DFT results

Task: estimate the r²SCAN+SOC result for SrAs3 [C2/m].
Answer: calculated direct band gap 0.849 eV